DFT results

Compound  Space group  Functional  Result  observed
KC2O3F3  P1  r²SCAN  crystal density 2.19 g/cc; decomposition energy ΔE$_{d}$ (compound minus competing phases) 31 meV/atom; cohesive energy per atom 4.86 eV per atom  -
Si$_{5}$B$_{2}$O$_{13}$  #1  r²SCAN+rVV10  crystal density 2.33 g/cc; decomposition energy ΔE$_{d}$ (compound minus competing phases) 39 meV/atom; cohesive energy per atom 6.58 eV per atom  -
Sr$_{2}$GeS$_{4}$  #4  r²SCAN+rVV10  crystal density 3.57 g/cc; decomposition energy ΔE$_{d}$ (compound minus competing phases) -50 meV/atom; cohesive energy per atom 4.55 eV per atom  Sr2GeS4 (monoclinic, P21/m): density = 3.56 g/cm³ (calculated from X-ray cell)
ordered Mg$_{0.6}$Hg$_{0.4}$  #127  PBE  crystal density 6.99 g/cc; decomposition energy ΔE$_{d}$ (compound minus competing phases) 23 meV/atom; cohesive energy per atom 1.16 eV per atom; Fermi-level density of states 0.34 per eV per atom  -
NbOI2  C2  r²SCAN  crystal density 5.26 g/cc; decomposition energy ΔE$_{d}$ (compound minus competing phases) -42 meV/atom; cohesive energy per atom 4.41 eV per atom  -
SrC$_{6}$H  #160  r²SCAN+rVV10  crystal density 3.16 g/cc; decomposition energy ΔE$_{d}$ (compound minus competing phases) -7 meV/atom; cohesive energy per atom 6.49 eV per atom; Fermi-level density of states 0.20 per eV per atom  -
Be$_{4}$Ni$_{3}$Co  #229  r²SCAN  crystal density 6.55 g/cc; decomposition energy ΔE$_{d}$ (compound minus competing phases) -7 meV/atom; cohesive energy per atom 4.67 eV per atom; Fermi-level density of states 0.14 per eV per atom  -
Zr$_{2}$Si$_{3}$  #59  r²SCAN  crystal density 5.17 g/cc; decomposition energy ΔE$_{d}$ (compound minus competing phases) 6 meV/atom; cohesive energy per atom 5.86 eV per atom; Fermi-level density of states 0.31 per eV per atom  -
LiKSe$_{3}$  #36  r²SCAN+rVV10  crystal density 3.71 g/cc; decomposition energy ΔE$_{d}$ (compound minus competing phases) 101 meV/atom; cohesive energy per atom 2.94 eV per atom  -
SnMgF$_{4}$  #2  r²SCAN+rVV10  crystal density 4.68 g/cc; cohesive energy per atom 4.61 eV per atom  -
rock-salt RbF  Fm-3m  r²SCAN  crystal density 3.88 g/cc; decomposition energy ΔE$_{d}$ (compound minus competing phases) -527 meV/atom; cohesive energy per atom 3.68 eV per atom  density = 3.844 g/cm³ (NaCl structure, 298 K, X-ray density, X-ray diffraction), cohesive energy = 171 kcal/mol, or 3.71 eV per atom
LiZn4N3  P3m1  r²SCAN  crystal density 5.93 g/cc; decomposition energy ΔE$_{d}$ (compound minus competing phases) 21 meV/atom; cohesive energy per atom 2.87 eV per atom  -